- clean GaAs(110), strained by −3.0% in its plane, reaction AsH3(g) → AsH2* + H* (dissociative adsorption; AsH2 goes to the Ga atom and H to the As atom) at two bonded surface atoms (bare Ga and bare As), 1.27 nm² cell: HSE06-D3(BJ)//r2SCAN+rVV10 (remark: r2SCAN+rVV10 missed its lab check on barriers) activation barrier (from the adsorbed state) 1.27 eV, transition-state energy (relative to the separated reactants) 0.44 eV, reverse barrier 0.70 eV
- Bi at the [1̄11] Σ13 (431) symmetric tilt grain boundary in bcc Mo, substitutional at the most compressed Mo site, one solute per 1.01 nm²: r2SCAN meta-GGA (remark: this method missed its lab check) segregation energy from a substitutional site in bulk Mo (negative if bound) -0.48 eV
- amorphous mixed oxide of indium, gallium and zinc in the atomic proportions 1:1:4, Zn atom (bonded to 4 O; to 5 O without the defect; 2.54 Å from the defect) at interstitial H (charge +1; as a hydroxyl; nearest metals Zn at 2.3 Å, Ga at 2.4 Å, Zn at 2.5 Å, Ga at 2.6 Å and Zn at 3.1 Å): LAK on r2SCAN geometries (remark: such values missed their lab check; a learned potential made the glass; includes a lasting rearrangement of the glass) quadrupole coupling C_Q of ⁶⁷Zn 19.4 MHz
- rearranged form of fluorinated monoclinic ZrO2(-111), with F, after replacing 3.0 O per nm² by 2 F each, reaction O(surface) + 2 HF(g) → 2 F(surface) + H2O(g), 1.33 nm² cell: RPBE//r2SCAN+rVV10 (remark: not checked against measurements; a rebuilt layer, which a real surface needn't reach) mean reaction energy (from 2.3 per nm² up to this coverage) -0.70 eV
- monoclinic Ga₂O₃, substitutional Se on the O site (Se_O), charge +3, spin 1/2, on the O site with 3 Ga at a mean 1.91 Å, about C1 symmetry, nucleus: Se with 1 O at 1.78 Å and 3 Ga at 2.51 to 2.89 Å, part of the defect and with the most spin: r2SCAN on HSE06 geometries (remark: this charge is never the stable one) net spin on the atom (in its Voronoi cell) 0.543 electrons
- gaseous WCl5(OtBu)⁺, doublet, cation of: (tert-butoxo)pentachlorotungsten: ωB97X-D3(BJ) (remark: the ion is at best metastable) zero-point energy 3.636 eV
- a-In-Ga-O (cation ratio In:Ga = 2:1), In atom (bonded to 5 O; to 6 O without the defect; 2.77 Å from the defect) at interstitial H (charge +1; as a hydroxyl; nearest metals In at 2.3 Å, In at 2.5 Å, In at 2.8 Å, In at 2.8 Å and In at 2.8 Å): LAK on r2SCAN geometries (remark: such values missed their lab check, which had only other elements; a learned potential made the glass) quadrupole coupling C_Q of ¹¹⁵In -284 MHz
- amorphous HfO2 between TiN(001) electrodes, N atom (bonded to 6 Ti at 1.97 to 2.46 Å; 2.1 Å from the defect's centre; 4.0 Å into the electrode from the electrode's other outer plane) at interstitial O (3.2 Å into the electrode from the electrode's outer plane) in a stack: r2SCAN ΔSCF (remark: atoms' shifts narrowly missed their lab check; one small model of the interface; the stack has a lower, rebuilt form) core-level N 1s binding energy (from the Fermi level, calibrated to one measured line) 396.37 eV, core-level N 1s binding-energy shift (relative to the mean line inside the electrode without the defect) -0.76 eV
- bare Cu(100), Mo atom (bonded to 6 C) of intact adsorbed Mo(CO)6, coverage 0.99 per nm²: PBEsol ΔSCF on r2SCAN+rVV10 geometries (remark: its lab check passed, but had no case like this; its calibration, in a metal, may not carry over; at best metastable, as a reacted form is lower; less sure for a transition metal in a compound) core-level Mo 3d5/2 binding energy (from the Fermi level, calibrated to one measured line) 228.39 eV
- alpha-Al₂O₃, substitutional Ru on the Al site (Ru_Al), charge 0, spin 1/2, about C3 symmetry, nucleus: Ru with 6 O at 2.00 to 2.03 Å, part of the defect and with the most spin: HSE06 hybrid DFT net spin on the atom (in its Voronoi cell) 0.834 electrons, net s spin on the atom (in its PAW sphere) 0.004 electrons, net p spin on the atom (in its PAW sphere) 0.005 electrons, net d spin on the atom (in its PAW sphere) 0.795 electrons, net f spin on the atom (in its PAW sphere) 0.001 electrons
- splitting of CH₃OH* into CH₃* and OH* on the (0001) face of ruthenium with preadsorbed oxygen at 5.9 × 10¹⁴ cm⁻², cell cross-section 1.02 nm^2: optB88-vdW//rev-vdW-DF2 (remark: not checked against measurements) reaction energy (each species adsorbed separately) 0.19 eV
- baddeleyite-type HfO₂, complex formed by interstitial H and an O monovacancy (Hᵢ–V_O), O site in a shell of 3 Hf, mean radius 2.08 Å, charge states 0 and -1 with net moments of 1 μB and 0 μB respectively, the -1 state being metastable: DD-r2SCAN (remark: one charge is never the lowest (negative U); such values missed their lab check) vertical photoionization energy (electron release from charge -1) 2.57 eV
- clean wz-ZnO(101̄0) surface, surface Zn atom (bonded to 3 O, and to O of the adsorbate; 0.1 Å above the adsorbate-free surface's top heavy atom) beside intact adsorbed HCOOH, areal coverage of 0.75 per square nanometer: r2SCAN on r2SCAN+rVV10 geometries (remark: at best metastable, as a reacted form is lower) Bader charge of Zn (ground state) 1.32 e, Bader charge of Zn (with the core hole, counting its charge) 1.91 e
- bare In0.5Ga0.5As(110), C atom (bonded to H and 2 C) of intact adsorbed hexafluoroacetylacetone (enol), coverage 0.69 per nm²: r2SCAN on r2SCAN+rVV10 geometries (remark: the alloy is an ordered stand-in) Bader charge of C (ground state) 0.11 e, Bader charge of C (with the core hole, counting its charge) -1.23 e, adsorbate's gain of Bader electrons with the core hole (which overstates the charge transfer) 0.34
- low quartz (SiO₂), complex formed by interstitial H and substitutional Sn on the Si site (Hᵢ–Sn_Si), spin magnetic moments of 0 and 1 μB in charge states +1 and 0, respectively: HISS (remark: one vibration describes it poorly; such barriers missed their lab check, and real ones can be far lower) classical capture barrier from the configuration-coordinate curves (hole capture at charge 0) 2.08 eV, Marcus capture barrier (hole capture at charge 0) 0.91 eV
- NbC (Fm3̄m, cubic), vacancy-mediated migration of Ti, substitutional on the Nb site, paired with a Nb vacancy, chemical potentials limited by the elemental phases or spontaneous vacancy formation, competing compounds neglected: r2SCAN meta-GGA (remark: this method missed its lab check; diffusion in real samples may be far faster) activation energy of diffusion with equilibrium vacancies (Nb-rich) 8.10 eV, activation energy of diffusion with equilibrium vacancies (C-rich) 8.04 eV
- bixbyite Y₂O₃, complex formed by a native O interstitial and substitutional Zr on the Y site (Oᵢ–Zr_Y), charge -1, C1 symmetry, local vibrational mode: the 3rd highest of 3, mostly of atoms other than the defect's O: HSE06 at r2SCAN's lattice (remark: its lab check passed, but had no case like this; may lie within the host's longitudinal optical band) harmonic wavenumber 628 cm-1
- otherwise hydrogen-terminated Si(110) surface, band of the bend of SiH bonded to Ge and two Si (2 modes per cell) at the reacting site after the step GeH4(g) → GeH3* + H* (at two bonded surface atoms (bare Ge and bare Ge)), supercell cross-section 1.3 nm²: DFT (PBEsol) (remark: not checked against measurements; the product may have lower forms; rough, from few k-points) infrared intensity (per cell, summed over both in-plane directions) 540 km/mol
- ZrSi2 (Cmcm), Re on Zr's site, rich limits set by the pure elements or spontaneous vacancies, ignoring other compounds: r2SCAN meta-GGA (remark: not checked against measurements) solution energy (Zr-rich, Re from bulk Re) 3.03 eV, solution energy (Si-rich, Re from bulk Re) 1.45 eV
- single Rh adatom at a square-microfacet (A-type) step on the Hf(0001) surface: transition-state theory on RPBE with PBEsol's prefactor (remark: the same calculation in r2SCAN+rVV10 missed its lab check on barriers; the slab's magnetism may be an artefact) rate per path of descending the step by a hop (25 °C) 9.5e-06 s⁻¹, rate per path of descending the step by a hop (100 °C) 0.030 s⁻¹, rate per path of descending the step by a hop (250 °C) 300 s⁻¹, rate per path of descending the step by a hop (400 °C) 49000 s⁻¹
- scission of the Si-N bond of Si(OH)₃-NHSiH₃ (a Si3N4 model cluster) by OH⁻ in aqueous solution, 6 additional explicit water molecules, 1 M etchant, associative mechanism: r2SCAN-D4/SMD//B3LYP-D4 (remark: this method missed its lab check; ωB97M-V's Si-N barriers are far below those from measured etch rates) Gibbs energy barrier at 25 °C (largest rise from the reactants or any minimum reached first) 62.1 kJ/mol, log10 of the Eyring rate per bond in s⁻¹ (25 °C, 1 mol/L of etchant) 1.9
- InAl3As4 (P-43m), interstitial Mo, an ordered alloy: HSE06 hybrid DFT distance from the Mo atom to its nearest neighbour, Al (charge +2) 2.60 Å, distance from the Mo atom to its nearest neighbour, Al (charge +1) 2.57 Å, distance from the Mo atom to its nearest neighbour, Al (charge 0) 2.55 Å
- PF₃ adsorbate on Mo₅Si₃(110), Si-terminated: r2SCAN+rVV10//rev-vdW-DF2 (remark: the same calculation in rev-vdW-DF2 missed its lab check on binding energies) harmonic free energy of adsorption at 10 Pa (200 °C) -0.23 eV, harmonic free energy of adsorption at 10 Pa (300 °C) 0.02 eV, harmonic free energy of adsorption at 10 Pa (400 °C) 0.27 eV
- intermediate of the gas-phase oxidative addition Ru(acac)2(CO) + N2H4 → Ru(acac)2(NH2)2(CO), singlet, with both the old and the new bonds; acac: acetylacetonate: PW6B95-D3(BJ)//ωB97X-D3(BJ) (remark: not checked against measurements) enthalpy at 298 K relative to the separated reactants -29.5 kJ/mol